When orthorhombic BaSrMgZnN (space group No. 47) (m/n superlattice, m = 1, n = 1) is calculated with DFT-HSE06, the computed band gap is 0.00 eV.